[r²SCAN] zirconium iron silicide ZrFe₄Si₂ in P4₂/mnm, #136, (001) slab, 5.5 Å thick layer: magnetic moment per atom = 1.49 μ_B/atom